| Formula | Space group | Theory | Theoretical band gap [eV] |
|---|---|---|---|
| Na3LiHf2O6 | C2/m | HSE06 | 6.53 |
| BeHCl | Cmc21, orthorhombic | r2SCAN+rVV10 | 6.05 |